DFT results

According to PBEsol + non-self-consistent spin-orbit coupling on rescaled r2SCAN geometries, a free-standing 1.21 nm thick (100) film of TaAs (I41md) (7 atomic layers, 300 K, current along [010]) (remark: not checked against measurements; functionals differ widely on its moments) has a ballistic conductance normalised to width of 3.07 G₀/nm, a Sharvin conductance per unit area of 0.199 ×10¹⁵ S/m², a Sharvin conductance per unit area relative to the bulk value of 6.02 and a σ/σ_bulk (same constant τ) of 2.95.

At the rev-vdW-DF2 level, the reaction cyclo[C(CHCH)CHCHCHCH]* → cyclo[C(CHC)CHCHCHCH]* + H* on Co(0001) (remark: this method missed its lab check) shows a forward activation barrier from the adsorbed reactant of 0.47 eV.